DFT results

We ran harmonic transition-state theory on r2SCAN+rVV10//rev-vdW-DF2 on the reaction RuO(C2H5)F3* + H* → RuOF3* + C2H6* on Ru(0001) (remark: the same calculation in rev-vdW-DF2 missed its lab check on barriers; only an estimate, as no saddle converged) and found that its log10 of the forward reaction rate per site in s⁻¹ at unit coverages and 200 °C is -1.1, its log10 of the forward reaction rate per site in s⁻¹ at unit coverages and 300 °C is 1.5, its log10 of the forward reaction rate per site in s⁻¹ at unit coverages and 400 °C is 3.3 and its 300 °C reverse rate constant per site at unit coverages, log10(k/s⁻¹) is 2.4.
When Mo_Cu in cuprite (copper(I) oxide) is calculated with r2SCAN (remark: the spin is unsure), the N_unpaired (q = +1) is 2, the N_unpaired (q = 0) is 1, the N_unpaired (q = -1) is 0.0, the local magnetic moment on the Mo atom in charge state +1, within its PAW sphere is 1.34 Bohr magnetons and the local magnetic moment on the Mo atom in charge state 0, within its PAW sphere is 0.68 Bohr magnetons.
We ran r2SCAN on the 13 O atoms (those within 4 Å of the defect) at interstitial H (charge -1; as H on metal; nearest metals In at 1.9 Å, In at 1.9 Å, In at 2.7 Å, In at 2.7 Å and In at 3.4 Å) in In2O3 in the amorphous phase (remark: not checked against measurements; a learned potential made the glass; usually not the lowest form at this charge; includes a lasting rearrangement of the glass; without the cell's charged background, about 0.2 eV higher per unit of positive charge) and found that its mean O 1s binding energy shift in the initial-state approximation, relative to the same atoms without the defect is 0.02 eV.
We ran scalar-relativistic r2SCAN on an isolated system of one neutral manganese atom and one neutral osmium atom (screened-to-unscreened ratio of the internuclear potential, for the lowest state found) (remark: not checked against measurements; lacks spin-orbit coupling, which matters here) and found that its screening function Φ(R = 1 Å) is 0.00478, its screening function Φ(R = 1.1 Å) is 0.00307, its screening function Φ(R = 1.2 Å) is 0.00190, its screening function Φ(R = 1.3 Å) is 0.00113, its screening function Φ(R = 1.4 Å) is 0.000633 and its screening function Φ(R = 1.5 Å) is 0.000319.
When a 3-atom Ru cluster on TiN(111), with a full layer of O in the places of the next N, and H on one O in three (lowest-energy geometry found, no chemical reaction with the support) is calculated with r2SCAN+rVV10 (remark: this method missed its lab check; rests on an intact structure that is metastable against reacting with the surface; an idealized termination), the energy gain per atom on clustering of isolated adatoms (positive if clustering is favourable) is 1.38 eV, the dissociation energy for loss of one atom as an isolated adatom is 2.59 eV, the formation energy per atom with respect to bulk metal is 3.58 eV and the binding energy per atom relative to free atoms (positive = bound) is 3.09 eV.
We ran transition-state theory on RPBE//r2SCAN+rVV10 on the etch step (*O)3SiF + CF3(g) → (*O)2SiF• + *OCF3 (CF3• breaking the Si-O back bond, from the O side) on α-cristobalite SiO2(101) with 4.9 F per nm² (1.63 nm² cell) (remark: r2SCAN+rVV10 missed its lab check on barriers; semilocal DFT tends to lower or remove radicals' barriers) and found that its log10 of the rate of passing over the activation barrier in s⁻¹ per available site, gas reactant at 1 Torr, 25 °C is -60.6, its log10 of the rate of passing over the activation barrier in s⁻¹ per available site, gas reactant at 1 Torr, 250 °C is -34.1 and its log10 of the rate of passing over the activation barrier in s⁻¹ per available site, gas reactant at 1 Torr, 600 °C is -19.7.
We ran r2SCAN+rVV10 on a rearranged form of amorphous Al2O3 with OH, after adsorbing 1.8 HCl per nm² (1.11 nm² cell) (remark: a rebuilt layer, which a real surface needn't reach; one patch of a glass that a learned potential made) and found that its change in the vacuum level from the unmodified surface, with potentials aligned deep in the slab is 0.73 eV.
We ran DD-r2SCAN on Ru_Zr in monoclinic zirconium dioxide [P2_1/c] (total spin moment of 0 μB in the -2 charge state and 1 μB in the -3 charge state) (remark: a lower electronic state was found; one charge is never the lowest (negative U); one vibration describes it poorly; from an extrapolated curve; such values missed their lab check) and found that its Huang–Rhys factor in charge state -3, starting from the geometry of charge state -2 is 80.
When Pt_B in h-boron nitride is calculated with r2SCAN+rVV10 (remark: the spin is unsure), the local magnetic moment on the Pt atom in charge state -1, within its PAW sphere is 0.82 Bohr magnetons and the local magnetic moment on the Pt atom in charge state -2, within its PAW sphere is 0.46 Bohr magnetons.
When an isolated system of one neutral titanium atom and one neutral krypton atom (lowest-lying electronic state obtained) is calculated with scalar-relativistic r2SCAN, the E(next) − E(lowest) for the electron configurations found at R = 1.8 Å is 0.02 eV, the E(next) − E(lowest) for the electron configurations found at R = 2 Å is 0.18 eV, the E(next) − E(lowest) for the electron configurations found at R = 2.2 Å is 0.21 eV, the E(next) − E(lowest) for the electron configurations found at R = 2.4 Å is 0.19 eV, the E(next) − E(lowest) for the electron configurations found at R = 2.6 Å is 0.15 eV and the E(next) − E(lowest) for the electron configurations found at R = 2.8 Å is 0.12 eV.
When magnesium adatom on freestanding polycrystalline-type graphene with a 21.8° tilt grain boundary of pentagon-heptagon (5-7) dislocations (adatom binding site, substrate supercell of 96 atoms) is calculated with r2SCAN+rVV10, the adatom-side work function is 4.04 eV.
When the C11b MoSi2(110) / 11 atomic planes of N-terminated rock-salt TiN(111) / C11b MoSi2(110) junction (listed from the bottom up, matched at 3:7:3 surface cells, strained by up to 0.8%, each crystal's close-packed rows turned from the last one's by 19° then 19°) is calculated with r2SCAN + Landauer transport (remark: this method missed its lab check on sharp joins of pure metals; an idealized interface; sensitive to the cell, as the crystal has few channels), the AR is 17.3 fΩ m², the mean reflection coefficient for electrons is 66.4 % and the G/A (Landauer) is 0.03843 ×10¹⁵ S/m².
We ran r2SCAN on cubic Nb (niobium) [Im-3m] (remark: not checked against measurements) and found that its bulk ballistic G/A along [110] (T = 300 K) is 1.85 ×10¹⁵ S/m².
When titanium in place of an tantalum atom in amorphous Ta50Si20N30 (avg. over sites) is calculated with PBEsol on r2SCAN geometries (remark: not checked against measurements; a learned potential made the glass; sites were chosen for an easy hop of the host's atom), the solute–vacancy binding energy for an adjacent Ta vacancy (positive = attraction) is -0.02 eV, the migration barrier into a neighboring Ta vacancy is 1.18 eV and the difference in vacancy-mediated diffusion activation energy from Ta self-diffusion, taken as barrier difference less vacancy binding energy is -0.53 eV.
When an In atom (bonded to 5 O and 1 H; to 5 O without the defect; 2.14 Å from the defect) at interstitial H (charge -1; as H on metal; nearest metals In at 1.8 Å, In at 2.1 Å, Zn at 2.5 Å, Ga at 2.5 Å and Zn at 3.2 Å) in amorphous In-Ga-Zn oxide (In:Ga:Zn = 4:2:3) is calculated with LAK on r2SCAN geometries (remark: such values missed their lab check, which had only other elements; a learned potential made the glass; usually not the lowest form at this charge; the sign means little, as η is near 1), the indium-115 quadrupolar coupling C_Q is -260 MHz.
When near-interface regular Ga–O bond, a-Al2O3 on a-In3GaZn2O8 (0.4 Å into the amorphous Al2O3 from interface 1, total charge 0, reaction: Ga-O + HF → Ga-F + H-O) is calculated with r2SCAN+rVV10 (remark: one path at one site in one model; not checked against measurements), the forward energy barrier is 0.24 eV.
We ran r2SCAN+rVV10//rev-vdW-DF2 on an adlayer of HfCp on Hf/N-terminated HfN(100) (surface cell area 1.03 nm²) (remark: not checked against measurements; the program warned about an electronic state; may be too high, as it was run without spin) and found that its average formation energy per adsorbate at a coverage of 4.9 nm⁻², relative to bulk Hf and gas-phase CH4 and H2 is 5.08 eV.
We ran PBEsol on calcium- and titanium-codoped wurtzite GaN, with 12.5% and 12.5% of cation sites occupied, respectively (zero pressure, one Ga36Ca6Ti6N48 SQS) (remark: not checked against measurements) and found that its k_t² is 3.9 %.
We ran binary-encounter-Bethe (BEB) theory on Hartree-Fock orbitals with an ωB97M-V threshold on gaseous TaOF3 (name: trifluorooxotantalum) (remark: not checked against measurements; Hartree-Fock's electronic state may differ from DFT's) and found that its maximum total electron-impact ionization cross section is 7.45 Å² and its electron energy at the ionization cross section maximum is 114 eV.
When the gas-phase reaction SeH(NiPr2) → SeH + NiPr2 is calculated with PBE0-D3(BJ) (remark: not checked against measurements), the bond dissociation enthalpy at 298 K is 187.1 kJ/mol and the entropy of reaction at 298 K and 1 bar is 166 J/(mol K).
When the band of the antisymmetric deformation of SiH3 bonded to Sn (2 modes per cell) at the reacting site after the step SiH4(g) → SiH3* + H* (at the two atoms of one dimer (bare Si and bare Sn)) on clean (2 × 1) Si(001) surface (cell area 2.4 nm²) is calculated with r2SCAN+rVV10 (remark: not checked against measurements; this method's intensities are noisy on Si and Ge, and weak ones by twofold or more; the product may have lower forms), the per-cell infrared absorption intensity for light polarized normal to the surface is 5.5 km/mol.
When As on N's site next to a vacancy of N in wurtzite GaN [P63mc] (charge 0, spin 1/2, about Cs symmetry, nucleus: Ga with 4 N at 1.94 to 1.96 Å, 5.56 Å from the atom with the most spin, mean of 2 alike) is calculated with HSE06, the ⁶⁹Ga quadrupole coupling constant is 6.30 MHz, the quadrupolar asymmetry parameter ηQ is 0.31, the ∫(ρ↑ − ρ↓) dV over the atom's Voronoi cell is 0.005 electrons, the site-projected net spin of s character (PAW sphere) is 0.002 electrons, the local p-channel spin population (PAW-sphere projection) is 0.002 electrons and the integrated d spin density inside the atomic PAW sphere is 0.001 electrons.
When the reaction Si-N + NH3 → Si-NH2 + H-N of one molecule with one Si-N bond in amorphous SiOCN with 11% H (modelled as Si40O40N18C10H14) (at one 1.73 Å bond picked as typical, with the attacked Si bonded to 2 O, 1 N and 1 C, and the leaving N to 3 Si at angles of 116° and 118° to the bond) is calculated with PBE0-D3(BJ) on r2SCAN+rVV10 geometries (remark: the glass is a bond-switching model; the attacked bond doesn't fully break), the calculated Eg(Γ) of the product cell is 5.91 eV.
When tetragonal HgCd2 [I4/mmm] is calculated with r2SCAN, the lattice parameter along the a axis is 3.979 Å and the c lattice constant is 8.640 Å. In the lab, HgCd2 (I4/mmm) shows a = 3.965, c = 8.607 Å (MoSi2 type).